With r²SCAN, we obtain for monoclinic Co2Ag2Ir3 (Cm) (biaxially strained by +0.8% in the (001) plane) (remark: doubtful) a volume per atom of 14.6 Å3/atom.